Within r2SCAN, intermetallic Au3Ga2Al(001) (Pmmn, orthorhombic) (15.7 Å film) is found to have a density of states within about 0.2 eV of the Fermi level of 0.275 states/eV per atom.